At the r²SCAN+rVV10 with HSE06 band edges level, ScAs(100) [Fm-3m] on RbAlF4(001) [P4/mbm] (remark: this method failed a lab check: a barrier's change between two metals on one substrate) shows a barrier height Φ_Bn of 6.33 eV and a barrier height Φ_Bp of 3.33 eV.

According to r²SCAN+rVV10, Nb2Se3(10-1) [P2_1/m] deposited on Bi2Se3(0001) [R-3m] has a closest atomic contact across the interface of 3.24 Å and an interfacial dipole shift of -0.05 eV.